We ran RPBE//r²SCAN+rVV10 on the etch step *OH + *OH → *O + H2O(g) (H2O forming from OH and a neighbouring OH; once the site has reacted with 2 HF) on ZrO2(001) (monoclinic, clean surface) (periodic slab with a lateral area of 1.07 nm²) (remark: not checked against measurements; other bonds change too; the initial surface may have a lower form; the surface is metastable, as it has a lower form) and found that its reaction energy (to the separated products, at the best site found) is 1.20 eV.

When N substituting for O near the a-Al2O3/a-InGaZn4O7 interface (layer: amorphous InGaZn4O7, distance from interface 1: 6.4 Å, bonded atoms: 1 Ga + 1 In + 2 Zn) is calculated with HSE06 hybrid DFT (remark: one site in one model; a metastable level; the glass itself may hold the carrier; a nearby site is lower; a lower state of another sort isn't counted; includes a wider rearrangement of the stack; not converged with the cell's size; this method missed its lab check), the defect level (+5/+4) above EV of a-InGaZn4O7 is 1.62 eV, the E_CBM(a-InGaZn4O7) − ε(+5/+4) is 0.85 eV, the defect level (+5/+4) above EV of a-Al2O3 is 1.29 eV and the E_CBM(a-Al2O3) − ε(+5/+4) is 4.15 eV.

We ran r²SCAN molecular dynamics on one impact of a neutral 5 eV F atom on amorphous SiO2 with a free OH surface concentration of 1.4 × 10¹⁴ cm⁻² (incidence: normal, impact parameters: 0.34 Å (O, 0.6 Å deep) and 1.46 Å (Si, 1.2 Å deep), slab temperature: 0 K, depth origin: topmost host atom, positive downward) (remark: one trajectory, not a mean; a learned potential made the glass) and found that its projectile depth at 87.7 fs is -0.12 Å, its projectile depth at 120.3 fs is -0.01 Å, its projectile depth at 160.6 fs is 0.08 Å and its projectile depth at 199.6 fs is -0.29 Å.

When an oxygen–sulfur defect pair (O_C–S_C) in cubic C (Fd-3m) (charge +1, Cs symmetry, atom: the defect's O, with 2 C as neighbours) is calculated with PBEsol at r²SCAN's lattice, the highest single-atom vibrational wavenumber with all other atoms frozen is 924 1/cm.

We ran r²SCAN+rVV10 on one strontium atom on free-standing graphene with a six-atom hole (one ring) whose 6 rim atoms each carry one fluorine atom (at its adsorption site) and found that its net Bader charge of Sr is 1.74 e and its distance of closest approach between Sr and F atoms is 2.25 Å.

We ran LAK on r²SCAN geometries on an In atom (neighbours O at 2.11, 2.11, 2.12, 2.24 and 2.39 Å; nearest metal Ga at 2.87 Å; 4.89 Å from the defect) at an O vacancy holding one H (charge 0; as H on metal; the missing O was bonded to 1 In, 1 Ga and 1 Zn; nearest metals In at 1.5 Å, Ga at 1.8 Å, Zn at 2.2 Å, Zn at 3.4 Å and Zn at 3.5 Å) in reduced-density amorphous InGaZnO4 (ρ = 5.24 g cm⁻³) (remark: not checked against measurements; a learned potential made the glass; the isotropic part lacks core polarization; this form is never the stable one in HSE06) and found that its isotropic hyperfine constant A_iso of ¹¹⁵In is 168 MHz, its smallest-magnitude principal value of the ¹¹⁵In hyperfine tensor is 164 MHz, its second-strongest principal hyperfine coupling to the indium-115 nucleus is 165 MHz and its largest-magnitude principal value of the ¹¹⁵In hyperfine tensor is 174 MHz.

When the recoil ejection of HfCl4 from the surface of initially bare amorphous HfO2, then modified (O replaced by 2 Cl: 5.0 per nm²) (kick along the outward normal to the group HfCl4 as a whole with ligands that it shared with its neighbours, which has 1 Hf-O, 1 Hf-Cl and 1 Cl-Hf bonds to the surface and whose Hf lies 1.94 Å below the highest atom, 1.19 nm² cell at 0 K, one trajectory after a recoil of 2.581 eV) is calculated with r²SCAN molecular dynamics (remark: may be off, as the trajectory didn't conserve energy well; a learned potential made the glass), the perpendicular kinetic energy E⊥ of HfCl4 at 44.04 fs is 1.68 eV, the perpendicular kinetic energy E⊥ of HfCl4 at 104.04 fs is 0.98 eV, the perpendicular kinetic energy E⊥ of HfCl4 at 170.04 fs is 0.76 eV, the perpendicular kinetic energy E⊥ of HfCl4 at 254.04 fs is 0.47 eV, the perpendicular kinetic energy E⊥ of HfCl4 at 353.03 fs is 0.40 eV and the perpendicular kinetic energy E⊥ of HfCl4 at 458.03 fs is 0.35 eV.

We ran r²SCAN ΔSCF on r²SCAN+rVV10 geometries on an Al atom (bonded to 3 C, and to N of the surface) of intact adsorbed AlEt3 on (111) face of TiN with NH filling all positions of the missing next nitrogen layer (surface coverage 1.08 nm⁻²) (remark: its lab check passed, but had no case like this; an idealized termination; its calibration, in a metal, may not carry over; the hole is probably overscreened in this small cell) and found that its Al 2p3/2 core-level binding energy (CLBE, Fermi-level reference, aligned to one measured peak) is 72.53 eV.